First-principles data

- TiSi2 (space group Fddd), randomly placed Ag atoms on Ti sites, 6.2 per 100 lattice sites, or 19% of the Ti sites: r2SCAN on PBEsol geometries rough proportion of the projected density of states (PDOS) at the Fermi energy due to titanium 71 %, rough proportion of the projected density of states (PDOS) at the Fermi energy due to silicon 23 %, rough proportion of the projected density of states (PDOS) at the Fermi energy due to silver 6 %
- dimerized Si(100) (2×1) with a monolayer of F, one on each dimer atom, C atom (bonded to H, 2 C and O) of intact adsorbed AlMe2(OiPr), coverage 0.85 per nm²: r2SCAN ΔSCF on r2SCAN+rVV10 geometries (remark: not checked against measurements; at best metastable, as a reacted form is lower) initial-state part of the C 1s shift (relative to C bonded to H, O and 2 C in gaseous AlMe2(OiPr)) 2.65 eV
- α-cristobalite SiO2(101) with 4.9 single silanols per nm², band of the bend of CH bonded to two C and Hf (mixed with the C-C stretch of CH bonded to two C and Hf; the 4th highest in wavenumber of 6 such; 4 modes per cell) at the reacting site before the step O-Hf(C5H5)2Cl* + H2O → O-Hf(C5H5)2(OH)* + HCl (earlier: HfCp2Cl2 binds at O-H and loses Cl as HCl), 1.6 nm² cell: r2SCAN+rVV10 (remark: such values missed their lab check in r2SCAN+rVV10) ω_harm (lowest mode of the band) 1028 1/cm, highest harmonic frequency in the band 1043 1/cm, harmonic infrared absorption frequency for surface-normal polarisation 1043 1/cm, harmonic wavenumber for an electric field parallel to the surface 1033 1/cm
- GaAlSb₂ (space group P4̄m2), Li_Ga defect, an ordered alloy: r2SCAN+rVV10 Bader charge of the Li atom in charge state -2 0.84 e
- SiC (space group F-43m), V on Si's site at the C core of the 90° Shockley partial, Burgers vector 1/6⟨112⟩, line along ⟨110⟩, glide plane (111), core structure: glide set, with the double-period reconstruction, one defect per 12.3 Å of line: dielectric-dependent r2SCAN hybrid on r2SCAN geometries (remark: the same calculation in r2SCAN missed its lab check in Si) defect–dislocation interaction energy at E_F = E_g/2 above the VBM, attraction counted as positive, charge 0 at the core and +1 in bulk 0.92 eV
- monoclinic hafnium oxide, V_O-W_Hf pair, on the O site with 3 Hf neighbours at a mean 2.08 Å, net spin 2 μB at charge -2 and 1 μB at charge -3: DD-r2SCAN (remark: the spin is unsure) (−3/−2) CTL above the VBM 5.57 eV, (−3/−2) CTL below the CBM 1.01 eV
- Mg-substituted wurtzite ZnS (8.33% cation-site substitution), stress-free, one quasi-random Zn44Mg4S48 cell, uniform polarization reversal through the layered hexagonal structure: r2SCAN+rVV10 (remark: this method missed its lab check; real films switch at far lower fields) intrinsic coercive field from max. dE/dP along the path, forward switching 33.2 MV/cm, backward intrinsic coercive field (maximum-slope estimate from the switching path) 33.8 MV/cm
- gaseous HfCp(NMe2)2, name: (cyclopentadienyl)bis(dimethylamido)hafnium: binary-encounter-Bethe (BEB) theory on G0W0 levels//ωB97X-D3(BJ) (remark: not checked against measurements) total ionization cross section at an incident electron energy of 8 eV 0.836 Å², total ionization cross section at an incident electron energy of 10 eV 2.45 Å², total ionization cross section at an incident electron energy of 12 eV 4.46 Å², total ionization cross section at an incident electron energy of 15 eV 8.27 Å², total ionization cross section at an incident electron energy of 20 eV 15.9 Å², total ionization cross section at an incident electron energy of 30 eV 26.5 Å²
- a-InGaZnO (In:Ga:Zn = 1:1:4), nearest metal to an H on metal at an O vacancy holding one H (charge +1): LAK on r2SCAN geometries (remark: such values missed their lab check; a learned potential made the glass; some sites include a lasting rearrangement of the glass) maximum magnitude of C_Q(⁷¹Ga) over 8 such Ga sites 31.1 MHz, 1σ dispersion of the absolute quadrupole coupling constant C_Q of gallium-71 over 8 sites occupied by gallium 9.5 MHz
- hydroxylated monoclinic ZrO₂(001) slab carrying 7.5 bridging OH groups per square nanometer, loss peak (mostly the bend of OH bonded to two Zr) in the infrared difference spectrum (after less before, reacting groups only, field normal to the surface, 20 cm-1 line width) of the step O-H* + SiMe3(NMe2) → O-SiMe3* + HNMe2, 1.1 nm² cell: r2SCAN+rVV10 (remark: such values missed their lab check in r2SCAN+rVV10; the product may have lower forms) ω_harm 1033 1/cm
- 3R-MoS2 (space group R3m), interstitial H: DD-RSH-CAM (remark: a charge may not be stable; a lower state may be missing; not checked against measurements) (−1/0) CTL below the CBM 0.22 eV
- pristine (100) face of MgO, ordered monolayer of the alcohol C8H18O (R-OH → RO* + H*, R = octyl, H* on a surface anion), 4.55 molecules per nm², 2 per cell: rev-vdW-DF2 (remark: this kind of calculation missed its lab check; such changes were mostly too negative; protons moved, so the layer isn't quite the equation's product) vacuum level shift ΔE_vac on coating, excluding band bending 0.03 eV
- free-standing (101) slab of tetragonal (P42/nmc) Hf₀.₅Zr₀.₅O₂ with 6 cation layers, indexed on a 3.6 × 3.6 × 5.2 Å cell, Hf and Zr in alternate planes, bare, doped with 2 Sc for Hf and 1 O vacancy per 45 Å² cell, dopants in the outermost cation layer: one-shot HSE06 on r2SCAN+rVV10 orbitals and geometries (remark: the same calculation in r2SCAN+rVV10 missed its lab check; the doped film is only metastable; the doped film is only metastable with the dopants in the middle; includes a rearrangement of a face with the dopants in the middle) energy of segregation from the centre of the film (negative if favourable) -0.497 eV per Sc
- zinc blende gallium arsenide (space group F4̄3m), Cu_Ga-B_Ga pair, charge 0, atom: As with 1 B at 2.13 Å, 1 Cu at 2.40 Å and 2 Ga at 2.48 to 2.52 Å, 2.1 Å from the defect: r²SCAN (remark: the ground state's spin is unsure) ground-state Bader charge of As -0.44 e, As Bader charge variation ΔQ with respect to the perfect lattice 0.23 e
- bare α-Al2O3(1-102), N atom (bonded to 2 C, and to Al of the surface) of intact adsorbed pyridine, coverage 0.82 per nm²: r2SCAN on r2SCAN+rVV10 geometries Bader charge on N in the ground state -1.44 e, final-state partial charge on N from Bader analysis, including the charge of the core hole -1.26 e, adsorbate's uptake of Bader electrons in response to core ionisation (overstates the charge transfer) 0.14
- the aqueous cleavage of the Si-Si bond of SiH2(OH)-SiH3 (a cluster model of silicon) by water (helped by NH3), 3 further explicit waters, etchant at 1 mol/L, associative path: LC-ωPBE-D3(BJ)/SMD//B3LYP-D4 (remark: this method missed its lab check) Gibbs free energy barrier at 25 °C (largest rise from the reactants or any preceding minimum) 67.9 kJ mol⁻¹, log₁₀(k_TST/s⁻¹) per bond (25 °C, [etchant] = 1 M) 0.9
- the reaction Rh(cod)(Cp)* → Rh(Cp)* + cod* on Rh(111) precovered with 10.2 H per nm², 1.57 nm² cell, cod: 1,5-cyclooctadiene: harmonic transition-state theory on rev-vdW-DF2 (remark: this method missed its lab check on clean surfaces' barriers; DFT didn't follow the whole path; may be too fast, as any rise to the separated fragments isn't counted) decadic logarithm of the forward rate coefficient in s⁻¹ at 200 °C -2.6, decadic logarithm of the forward rate coefficient in s⁻¹ at 300 °C 0.2, decadic logarithm of the forward rate coefficient in s⁻¹ at 400 °C 2.3
- BaTiO₃–BaSnO₃ perovskite superlattice with (110) orientation, 1 and 1 cation planes in turn, stress-free, space group P4mm: r2SCAN+rVV10 (remark: not checked against measurements) largest oxygen shift from the ideal position 0.07 Å
- Cu2O (space group Pn-3m), Na on Cu's site next to Zn on Cu's site, in its lowest form at each charge: HSEsol (remark: not checked against measurements) lowest eigenvalue of the elastic dipole tensor in charge state -1, with the Fermi level at the VBM (positive for lattice expansion) 3.6 eV, intermediate principal component of the defect elastic dipole in charge state -1, Fermi energy at the valence-band maximum, positive for a defect that expands the host 4.2 eV, largest eigenvalue of the defect force-dipole tensor at charge -1, with the Fermi level at the valence band edge (positive when the defect expands the lattice) 5.3 eV
- monolayer α-In₂Se₃-type AlGaTe₃ whose planes run Te, Al, Te, Ga, Te from the bottom, the polar form is the one with its fourfold metal below, in a form with one fourfold metal, as in the reversed form, but sheared, on its own relaxed lattice: r²SCAN (remark: not checked against measurements; the gap closes away from the polar form, so it's sensitive to the k-mesh; the polar form is unstable) total energy referenced to the polar state -256.85 meV per 5-atom cell
- amorphous ternary oxide containing indium and zinc in a mole ratio of 1 to 2, O atom (neighbours Zn at 1.97 Å (which has 4 O), In at 2.06 Å (4 O), Zn at 2.13 Å (4 O), In at 2.28 Å (6 O)), defect-free, quenched sample 5, 1 eV broadening, energy scale calibrated to ZnO's measured peak: LAK with a full core hole on r2SCAN geometries (remark: not checked against measurements; a learned potential made the glass) maximum cross-section σ_max of the 1st of 3 O K-edge absorption peaks 0.90 Mb, O K-edge XAS intensity at the top of peak 2 of 3 (as a cross section) 0.78 Mb, absolute height of the 3rd of 3 oxygen K-edge absorption peaks 0.52 Mb
- adsorbate-free Cu(100) surface, ordered monolayer of the carboxylic acid C13H23F3O2 (R-COOH → RCOO* + ½ H2, R = 12,12,12-trifluorododecyl), 3.16 molecules per nm², 1 per cell: optB88-vdW on rev-vdW-DF2 geometries (remark: not checked against measurements; noisy by about 0.05 eV) bare-surface work function Φ_0 4.85 eV
- a-InGaZnO (In:Ga:Zn = 1:2:1), O atom (neighbours Ga at 1.84 Å (which has 4 O), Zn at 2.00 Å (4 O), In at 2.07 Å (6 O)), defect-free, quenched sample 6, 1 eV broadening, energy scale calibrated to ZnO's measured peak: r2SCAN with a full core hole (remark: not checked against measurements; a learned potential made the glass) maximum cross-section σ_max of the 1st of 3 O K-edge absorption peaks 1.00 Mb, O K-edge XAS intensity at the top of peak 2 of 3 (as a cross section) 0.63 Mb, absolute height of the 3rd of 3 oxygen K-edge absorption peaks 0.40 Mb
- bare TiN(100), surface Ti atom (bonded to 5 N, and to O of the adsorbate; 0.2 Å above the adsorbate-free surface's top heavy atom) beside the adsorbed product of the step H2O → OH* + H* (H2O dissociates at a bond to H), coverage 0.86 per nm²: r2SCAN ΔSCF on r2SCAN+rVV10 geometries (remark: its lab check passed, but had no case like this; its calibration, in a metal, may not carry over; the product may have lower forms) Ti 2p3/2 binding energy (referenced to the Fermi level, calibrated to one measured line) 455.60 eV
- hexagonal La2O3 (space group P-3m1), Cr on La's site, charge -1, spin 2, about C1 symmetry, nucleus: La with 7 O at 2.34 to 2.77 Å, 4.03 Å from the atom with the most spin: r2SCAN on HSE06 geometries (remark: hardly checked against measurements for such a metal; the isotropic part lacks core polarization) isotropic hyperfine constant a_iso of ¹³⁹La 1.76 MHz, ¹³⁹La dipolar hyperfine term A_dip (A∥ = A_iso + 2A_dip) 0.27 MHz
- N(CH₃)₂(ads) → CH₃NCH₂(ads) + H(ads) on CoSi₂(110) with mixed Co/Si termination: r2SCAN+rVV10//rev-vdW-DF2 (remark: not checked against measurements) ΔE of reaction with adsorbates at infinite separation 0.25 eV
- a-InGaZnO (In:Ga:Zn = 2:1:3), In atom (bonded to 6 O; 3.67 Å from the defect) at interstitial H (charge -1; as H on metal; nearest metals Zn at 1.7 Å, In at 1.9 Å, Zn at 2.9 Å, Zn at 3.4 Å and Ga at 3.5 Å): LAK on r2SCAN geometries (remark: such values missed their lab check, which had only other elements; a learned potential made the glass; usually not the lowest form at this charge; includes a lasting rearrangement of the glass) ¹¹⁵In NQCC (C_Q) -115 MHz
- a-InGaZnO (In:Ga:Zn = 1:1:2), 90 O atoms, defect-free, quenched sample 7: HSE06 on r2SCAN geometries (remark: such values missed their lab check; a learned potential made the glass) site-averaged absolute value of C_Q for ¹⁷O (all O sites) 3.69 MHz, average absolute nuclear quadrupole coupling constant (C_Q) of ¹⁷O for the 40 sites with 3-fold metal coordination 5.03 MHz, average absolute nuclear quadrupole coupling constant (C_Q) of ¹⁷O for the 49 sites with 4-fold metal coordination 2.58 MHz
- gas-phase oxidative addition Ru(cymene) + HBr → RuH(cymene)Br, cymene: p-cymene: r2SCAN-D4//ωB97X-D3(BJ) (ωB97X-V for some structures) (remark: the same calculation in ωB97M-V missed its lab check on transition metals' reaction enthalpies) ΔH_rxn at 298 K -289.3 kJ mol⁻¹
- BN (space group F-43m), Cl on N's site, neutral, 1e20 defects/cm³: HSE06 (partly with r2SCAN force constants) + T-matrix and Boltzmann transport (remark: the same calculation in r2SCAN missed its lab check; from a small supercell, whose images affect the defect strongly) κ_lat at 300 K with the defects modeled as pure mass disorder 539 W m⁻¹ K⁻¹, lattice thermal conductivity κ_L at 300 K including only the force-constant perturbation of the defect 476 W m⁻¹ K⁻¹
- SiCl₃ on Si-terminated NiSi₂(111) with 3.5 preadsorbed CH₃ per nm², 1.15 nm² cell: rev-vdW-DF2 nearest-neighbour distance from adsorbate Si to surface Si 2.37 Å, chlorine–silicon bond length in the adsorbate 2.08 Å
- iridium monosilicide (IrSi) (space group Pnma), In diffusing by the vacancy mechanism, on Si's site, paired with a vacancy of Si, axes b < a < c: PBEsol on r2SCAN geometries (remark: not checked against measurements) solute–vacancy binding enthalpy at 0 K (positive when the pair is bound) 0.34 eV